Simulation summary

Within LAK on r2SCAN geometries, V-doped β-Ga2O3 (C2/m, 1.67% of Ga sites substituted, 6.3×10²⁰ cm⁻³) (neutral dopants periodically arranged on sites with 6-fold oxygen coordination, undoped lattice constants from r2SCAN, SOC omitted) (remark: not checked against measurements) is found to have a mean energy of the lowest minority-spin V d level in the conduction band above the valence band edge of 4.92 eV, a bottom of the lowest minority-spin V d level in the conduction band, above the valence band edge of 4.82 eV, a top of the lowest minority-spin V d level in the conduction band above the valence band edge of 5.00 eV, an occupation of the lowest minority-spin V d level in the conduction band of 0.0 % and a share on V of the lowest minority-spin V d level in the conduction band of 78 %.